The neutral point defect Ir_Al (site 1 of 3) in La2IrAu3Al4 in No. 115 (30 atoms/cell) was studied in r2SCAN meta-GGA, where its average DOS within approximately ±0.4 eV of the Fermi level equals 0.584 states/eV per atom.
The (10-10) surface plane of ScZr3Ru4 in No. 166 (6.6 Å slab) was studied in r2SCAN+SOC (remark: doubtful: it includes the strain energy of another functional's geometry), where its γ_surf equals 2.5 J m⁻².
The point defect Ge_Zn in zinc tantalate (ZnTa2O6) in No. 136 (1 in every 4 substituted) was studied in HSE06 hybrid DFT, where its substitution energy E_sub equals 2.2 eV.
The (110) surface plane of SrPS4 in No. 2 (10.8 Å slab) was studied in HSE12, where its calculated direct band gap equals 3.909 eV.
Within r2SCAN+SOC, the (111) surface plane of Cs2BiF6 in No. 225 (16.1 Å slab) (remark: doubtful: the average over energy may be far from the value at the Fermi level itself, and can even change the other way) is found to have an average DOS within approximately ±0.2 eV of the Fermi level of 0.547 states/eV per atom.
The (100) surface plane of Zr3Ga5 in No. 63 (8.8 Å slab) was studied in r2SCAN+SOC (remark: doubtful: it includes the strain energy of another functional's geometry), where its γ_surf equals 2.0 J m⁻².
Within r2SCAN meta-GGA, ordered AgGe2As2.5P0.5 in No. 1 is found to have a density ρ of 5.409 g/cc, an average nearest-neighbour interatomic distance of 2.424 Å, a cell length a of 6.904 Å, a cell length b of 6.988 Å, a lattice constant c of 7.016 Å and an average distance d_avg from P to the 4 nearest atoms of 2.396 Å.
Within HSE06 hybrid DFT, the point defect Zn_Ni in rhombohedral nickel carbide (1 in every 24 substituted) is found to have a substitution energy E_sub of 0.2 eV.